α-LiH2N (I-4), neutral H vacancy (site 1 of 2), 64-atom cell
functional: DFT (PBEsol)
calculated widest band gap in the vicinity of the Fermi level: 2.317 eV
calculated occupied-unoccupied gap: 0.552 eV

ordered Sc₀.₅In₀.₅N, (010) slab, t ≈ 9 Å, outermost Sc atoms replaced with Ga
functional: DFT (PBEsol)
calculated Eg^dir: 0.415 eV

NaSc₂AuO₄ (P1̄)
functional: DFT (PBE)
a: 3.261 Å
unit-cell edge length b: 5.609 Å
lattice constant c: 6.562 Å
ρ: 5.409 g/cm^3
average nearest-neighbor distance: 2.077 Å
mean Na–neighbor distance (2 nearest neighbors): 2.165 Å

orthorhombic PdSi(100), 5.5 Å slab
functional: WC
electron work function: 4.92 eV